Co monomer on a monolayer of Ni strained pseudomorphically to Ru(0001) by PBEsol (remark: the added element's arrangement is assumed) => ΔE_hcp-fcc -0.239 eV
Ru monomer on a monolayer of Rh strained pseudomorphically to Ir(111) by r²SCAN+rVV10 (remark: the program warned about an electronic state; the added element's arrangement is assumed) => ΔE_hcp-fcc -0.073 eV